Simulation summary

Within r2SCAN+U, monoclinic Ca3Ni4V(SO4)8 in C2/m (remark: the magnetic order is undecided) is found to have a maximum on-site magnetic moment of 2.36 μB, a net magnetization of 0.06 T and an energy of the lowest non-ferromagnetic order relative to the ferromagnetic state of -2 meV per magnetic atom.
ScHf7O16 in Fm-3m was studied in r2SCAN0, where its maximum on-site magnetic moment equals 0.08 μB and its net magnetization equals 0.05 T.
monoclinic CrP2O7 in P2_1 was studied in r2SCAN+U, where its maximum on-site magnetic moment equals 1.76 μB, its net magnetization equals 0.19 T and its energy of the lowest non-ferromagnetic order relative to the ferromagnetic state equals 4 meV per magnetic atom.
Within r2SCAN meta-GGA, tetragonal Mn2AlSi in I4/mmm is found to have a maximum on-site magnetic moment of 2.99 μB, a net magnetization of 0.00 T, an absolute value of the spin polarization at EF of 0.00 % and an energy of the lowest non-ferromagnetic order relative to the ferromagnetic state of -52 meV per magnetic atom.
Within r2SCAN+U, triclinic Ba8SrCa7Mo8F56 in P1 (remark: the magnetic order is undecided) is found to have a maximum on-site magnetic moment of 1.74 μB, a net magnetization of 0.23 T and an energy of the lowest non-ferromagnetic order relative to the ferromagnetic state of 0.0 meV per magnetic atom.
Within r2SCAN meta-GGA, AlTi2O5 in Cmcm (remark: the magnetic order is undecided) is found to have a maximum on-site magnetic moment of 0.33 μB, a net magnetization of 0.13 T and an energy of the lowest non-ferromagnetic order relative to the ferromagnetic state of 5 meV per magnetic atom.
Within r2SCAN meta-GGA, monoclinic WMnP2 in P2_1/m is found to have a maximum on-site magnetic moment of 2.99 μB, a net magnetization of 0.00 T, an absolute value of the spin polarization at EF of 0.00 % and an energy of the lowest non-ferromagnetic order relative to the ferromagnetic state of -89 meV per magnetic atom.
Within r2SCAN meta-GGA, cubic Ti3V3C in Fd-3m is found to have a maximum on-site magnetic moment of 0.85 μB, a net magnetization of 0.08 T, an absolute value of the spin polarization at EF of 11 % and an energy of the lowest non-ferromagnetic order relative to the ferromagnetic state of 23 meV per magnetic atom.
Within r2SCAN meta-GGA, LiTi16C8As7 in P-6m2 (remark: the magnetic order is undecided) is found to have a maximum on-site magnetic moment of 0.14 μB, a net magnetization of 0.03 T, an absolute value of the spin polarization at EF of 3 % and an energy of the lowest non-ferromagnetic order relative to the ferromagnetic state of 0.0 meV per magnetic atom.
Within r2SCAN meta-GGA, tetragonal Sr2FePdO6 in I4/m is found to have a maximum on-site magnetic moment of 2.98 μB, a net magnetization of 0.00 T, an absolute value of the spin polarization at EF of 0.00 % and an energy of the lowest non-ferromagnetic order relative to the ferromagnetic state of -15 meV per magnetic atom.
Within r2SCAN meta-GGA, monoclinic Li32Ta31MoO64 in Cm (remark: the magnetic order is undecided) is found to have a maximum on-site magnetic moment of 0.57 μB and a net magnetization of 0.01 T.
Within HSE06 hybrid DFT, inverse spinel FeGa2O4 in Imma is found to have a maximum on-site magnetic moment of 3.44 μB, a net magnetization of 0.00 T and an energy of the lowest non-ferromagnetic order relative to the ferromagnetic state of -24 meV per magnetic atom.